cubic ordered Ba0.5Sr0.5Zr0.5Ti0.5O3 (space group F-43m), +4.5% [001] uniaxial strain, lateral dimensions fixed; r²SCAN; mean electron effective mass 0.70 m_e
trigonal Ta2ZrSiC4 (space group P3m1); PET-MAD-S 1.6 (machine-learned potential); volume 13.7 Å³/atom
orthorhombic stannous oxide (space group Pnma), with the lattice vectors of PbO; r2SCAN+rVV10; mean distance to the nearest neighbour 2.122 Å; mean distance from the Sn site to its 3 nearest neighbours 2.158 Å
Ba3CaRu2Se9 (space group P-3m1); LDA; volume 25.8 Å³/atom
monoclinic Ru4ZrLu3 (space group C2/m); HSE06; density of states within about 0.4 eV of the Fermi level 0.452 states/eV per atom
tetragonal Sn4PdNiOs2Ta4 (space group I-4), (001) in-plane biaxial strain of +1.5%; PBEsol; energy relative to the unstrained cell 7.134 meV/atom; mean in-plane stress, positive in tension 3.939 GPa
monoclinic ordered W0.5Mo0.5S0.5Te1.25Se0.25 (space group Cm), (001) in-plane biaxial strain of -1.5%; CHGNet 0.3.0+D3(BJ) (machine-learned potential); energy relative to the unstrained cell 3.704 meV/atom; mean in-plane stress, positive in tension -1.855 GPa
Nb2CrMn (space group Fm-3m); HSE06 (remark: without LO-TO splitting); highest zone-center phonon frequency 279 cm-1
orthorhombic NiMn7 (space group Pmmm), (001) in-plane biaxial strain of +4.5%; r²SCAN (remark: doubtful); net magnetic moment 0.67 μB/atom
Sn2SbTe2Se (space group Pm); LAK (remark: doubtful: it includes the strain energy of another functional's geometry); formation energy -0.09 eV/atom
trigonal AlAu6La2 (space group P-3m1), +0.8% uniaxial deformation along [0001]; HSE06; density of states within about 0.2 eV of the Fermi level 0.365 states/eV per atom; energy relative to the unstrained cell 0.304 meV/atom; uniaxial stress, positive in tension 0.506 GPa
cubic SnCoMnTi (space group F-43m); HISS; volume 13.3 Å³/atom
orthorhombic Ti5Sb (space group Cmmm); MS2; density of states within about 0.2 eV of the Fermi level 1.130 states/eV per atom
tetragonal CoAu2MgC (space group P4/mmm); r²SCAN; elastic constant C13 90.42 GPa; elastic constant C33 276.1 GPa; elastic constant C44 32.43 GPa; largest spin moment on one atom 1.508 μB; Poisson's ratio (Hill average) 0.382; longitudinal speed of sound in a polycrystal 3.979 km/s
rhombohedral Ga5In2As7 (space group R3m); PET-OMat-S+D3(BJ) (machine-learned potential); elastic constant C44 28.66 GPa; Poisson's ratio (Hill average) 0.274; Vickers hardness (empirical estimate) 4.870 GPa; longitudinal speed of sound in a polycrystal 4.411 km/s; transverse speed of sound in a polycrystal 2.460 km/s; elastic Debye temperature 280.6 K
tetragonal Ga3AgCa (space group I-4m2); r2SCAN+SOC; volume 19.9 Å³/atom
KLuS2 (space group P63/mmc); CHGNet 0.3.0 (machine-learned potential); bulk modulus 40 GPa
orthorhombic ordered LaCuAl0.5In0.5Ga2 (space group Pmm2), (100) in-plane biaxial strain of +0.75%; vdW-DF-C09; computed band gap 0.00 eV
PdSi2 (space group C2/m); PET-OMat-S (machine-learned potential) (remark: without LO-TO splitting); highest zone-center phonon frequency 428 cm-1
triclinic HgPb3S4 (space group P1); SCAN (remark: doubtful); hole mass (harmonic mean over directions) 0.229 m_e
monoclinic HgPbCaO2Cl2 (space group Cm); MACE-MPA-0 (machine-learned potential); shear modulus (Hill average) 14.18 GPa; Young's modulus (Hill average) 37.98 GPa; Poisson's ratio (Hill average) 0.340; longitudinal speed of sound in a polycrystal 3.119 km/s; transverse speed of sound in a polycrystal 1.537 km/s; elastic Debye temperature 184.0 K
trigonal AgNi2Mg6 (space group P-3m1); PBEsol+DMFT; largest lasting moment of a d shell in the paramagnet 0.055 μB; largest instantaneous moment of a d shell 0.858 μB; mass enhancement of the quasiparticles 1.133
tetragonal PdScAs2 (space group P4/nmm); HSE06; density of states within about 0.2 eV of the Fermi level 0.549 states/eV per atom
rhombohedral Ga4B3P7 (space group R3); DD-r2SCANH; computed smallest direct gap 2.841 eV